NiAl [Pm-3m], pure shear stress on the (110) plane in the [1-10] direction by DFT-r2SCAN => stored elastic energy under 42% shear deformation 202.5 meV/atom, stored elastic energy under 45.5% shear deformation 246.8 meV/atom
alpha-cristobalite SiO2 (101) surface carrying 4.9 × 10¹⁴ single silanols/cm², band of the antisymmetric deformation of CH3 bonded to Si (6 modes per cell) at the reacting site before the step O-SiMe3* + HfCl4 → O-HfCl3* + SiMe3Cl (earlier: SiMe3(NMe2) binds at O-H and loses NMe2 as HNMe2), A_cell = 1.6 nm² by r²SCAN+rVV10 (remark: not checked against measurements) => IIR per cell (E ⊥ surface) 9.4 km/mol
β-Si3N4(0001) with 6.0 NH2 and 6.0 NH per nm², band of the symmetric N-H stretch of NH2 bonded to Si (one mode per cell) at the reacting site after the step N-H* + HfBr4 → N-HfBr3* + HBr, 1.5 nm² cell by DFT-PBEsol (remark: not checked against measurements; the product may have lower forms) => IIR per cell (E ⊥ surface) 3.9 km/mol
cobalt impurity at the CSL Σ3 (112)[1-10] symmetric tilt boundary in face-centred cubic iridium, Ir substitutional site, 1.4 Å off the boundary plane, 1 solute/0.72 nm² by DFT-r2SCAN (remark: this method missed its lab check) => impurity segregation energy with respect to the substitutional position in bulk Ir (negative = attractive) 0.00 eV
H-decorated V_O near the interface between SiO2 and GaN(1-100), 0.7 Å into the a-SiO2 from interface 1 by DFT-r2SCAN (remark: one site in one model; not checked against measurements) => Eb,H (positive if bound) w.r.t. interstitial H 4.6 Å into amorphous SiO2 at EF = EV(GaN) -0.32 eV, H binding energy (positive if bound) relative to interstitial H 4.6 Å into amorphous SiO2, Fermi level at mid-gap of GaN 0.34 eV, energy gained by binding H, relative to interstitial H 4.6 Å into a-SiO2, for EF at the GaN conduction-band edge 0.34 eV
bare Ta(110) surface, O atom (in C5MoO5; bonded to C, and to 3 Ta of the surface; one of 3 alike) of the adsorbed product of the step Mo(CO)6 → Mo(CO)5* + CO*, 0.81 nm⁻² coverage by PBEsol ΔSCF on r²SCAN+rVV10 geometries (remark: not checked against measurements; the product may have lower forms) => O 1s XPS chemical shift (work function of the adsorbate-free surface added) from O bound to C in gas-phase molybdenum hexacarbonyl -2.61 eV
ordered GeSe0.25S0.75 [P-1], C_S defect, ordered compound, not a random alloy, Wyckoff site 2i, 3 × Ge at d_avg = 2.43 Å by DFT-HSE06 (remark: a charge may not be stable) => 0–0 transition energy for electron capture starting from charge state -1 1.19 eV, Franck–Condon relaxation energy on electron trapping by the -1 charge state 0.28 eV, average vibrational quantum for electron capture by a centre of charge -1 32 meV, lower bound on the Huang–Rhys factor S for electron capture in charge state -1 8.6, configuration-coordinate crossing-point barrier for electron capture by the -1 charge state 0.77 eV, emission maximum assuming radiative electron capture by a center of charge -1 0.92 eV
a-InGaZnO (In:Ga:Zn = 4:1:1), In atom (bonded to 5 O; 3.93 Å from the defect) at an O vacancy with one H 4.0 Å away (charge -1; as H on metal; the missing O was bonded to 4 In; the metals nearest to the vacant site are In at 1.7 Å, In at 1.9 Å, In at 2.0 Å, Zn at 3.7 Å and Ga at 3.8 Å) by DFT-r2SCAN (remark: not checked against measurements; a learned potential made the glass; metals trap two of the electrons, and in HSE06 such forms are almost never as stable as charge +1; without the cell's charged background, about 0.2 eV higher per unit of positive charge; with the core hole its sign may differ) => initial-state chemical shift of the In 1s binding energy from its mean in the defect-free film 0.00 eV, initial-state chemical shift of the In 1s XPS binding energy from the same atom's defect-free value -0.13 eV
NF3 adsorbed on GaN(0001), with NH2 on three in four of the top Ga atoms and NH3 on the rest, coverage 0.95 per nm², intact by r²SCAN+rVV10 (remark: not checked against measurements; the slab has an unscreened polarization field) => E_slab+ads − E_slab − E_ads,free -0.20 eV
Si3H8* on Si-terminated NbSi2(10-12) precovered by N(CH3)2* at 3.9 nm⁻², lateral cell area: 1.53 nm² by r²SCAN+rVV10//rev-vdW-DF2 (remark: the same calculation in rev-vdW-DF2 missed its lab check on clean surfaces; an adsorbed state may be short-lived; it may split as it lands) => chemisorption or physisorption energy (negative if bound) -0.44 eV
the aqueous cleavage of the Ti-O bond of Ti(OH)3-OTi(OH)3 (a cluster model of TiO2) by acetic acid, 3 further explicit waters, etchant at 1 mol/L, a path on which the metal first binds the new group by r²SCAN-D4/SMD//B3LYP-D4 (remark: this method missed its lab check; the change with temperature is unreliable; rough, as its top isn't a saddle; B3LYP-D4 and ωB97M-V disagree, so the saddle may be misplaced; the metal has fewer neighbors than in many solids, so may react far more easily than its film; the metal may hold too few waters; ωB97M-V's barriers on metals are below measured ones; forms with a further bridge, which can be much lower, were left out) => log₁₀(k_TST/s⁻¹) per bond (80 °C, [etchant] = 1 M) 5.5
C/RuAl(110) (single adatom, bare surface) by transition-state theory on rev-vdW-DF2 (remark: the same calculation in r2SCAN+rVV10 missed its lab check on barriers) => jump rate per path along the easiest diffusion direction at 25 °C 5.9e-16 s⁻¹, jump rate per path along the easiest diffusion direction at 100 °C 2.3e-10 s⁻¹, jump rate per path along the easiest diffusion direction at 250 °C 0.00056 s⁻¹, jump rate per path along the easiest diffusion direction at 400 °C 1.9 s⁻¹
reaction AlH3(N(CH3)3)* → AlH3* + N(CH3)3* on Al-terminated Al3Ti(110) precovered with 17.9 Ti per nm², lateral cell area: 1.4 nm² by optB88-vdW//rev-vdW-DF2 (remark: the same calculation in rev-vdW-DF2 missed its lab check on clean surfaces' barriers; the surface itself rearranges; the program warned about an electronic state; further bonds break past the saddle) => transition-state energy referenced to the vapor-phase reactant -3.32 eV, ETS(covered) − ETS(clean), both relative to the gas phase -2.47 eV
MgO, Ga_Mg-Ga_Mg associate, ground-state configuration in each charge state by DD-r²SCAN (remark: the pair may not be bound; not checked against measurements) => relaxation volume in charge state -2 with the Fermi level at the valence band maximum 29.4 Å³, relaxation volume for q = -2, EF at the CBM 8.6 Å³, lower bound over defect orientations of the formation energy change per unit tensile biaxial strain in the (001) plane, charge -2, Fermi level at VBM -473 meV/%, maximum dE_f/dε over defect orientations for biaxial tensile strain in the (001) plane, q = -2, EF at the VBM -459 meV/%, rate of change of the formation energy with uniaxial-stress tensile strain along [110], q = -2, Fermi energy at the valence band edge, lowest value over orientations -273 meV/%, max. dE_f/dε over orientations (uniaxial stress ∥ [110], tensile ε > 0, q = -2, EF = E_VBM) -170 meV/%
amorphous Ga-Zn oxide (Ga:Zn = 2:1), O atom (bonded to 2 Ga and 1 Zn; 1.81 Å from the defect) at an O vacancy with one H 4.1 Å away (charge -1; as H on metal; the missing O was bonded to 2 Ga and 1 Zn; the metals nearest to the vacant site are Zn at 1.3 Å, Ga at 1.4 Å, Ga at 2.5 Å, Ga at 3.3 Å and Ga at 3.7 Å) by DFT-r2SCAN (remark: not checked against measurements; a learned potential made the glass; metals trap two of the electrons; includes a lasting rearrangement of the glass; without the cell's charged background, about 0.2 eV higher per unit of positive charge; with the core hole its sign may differ) => initial-state chemical shift of the O 1s binding energy from its mean in the defect-free film -1.03 eV, initial-state chemical shift of the O 1s XPS binding energy from the same atom's defect-free value -0.74 eV
InGaZnO4 in the amorphous state, H atom (neighbours Zn at 1.62 Å (which has 4 O), Zn at 1.70 Å (2 O); nearest O at 2.63 and 2.67 Å) at an O vacancy with one H 2.1 Å away (charge -1; as H on metal; the missing O was bonded to 1 Ga and 2 Zn; the metals nearest to the vacant site are Zn at 1.4 Å, Ga at 1.6 Å, Zn at 2.8 Å, Zn at 3.4 Å and Zn at 3.6 Å) by LAK on r²SCAN geometries (remark: such values missed their lab check, which had only other elements; a learned potential made the glass; metals trap two of the electrons, and in HSE06 such forms are almost never as stable as charge +1) => ²H C_Q 0.081 MHz, asymmetry ηQ of the quadrupole coupling tensor 0.20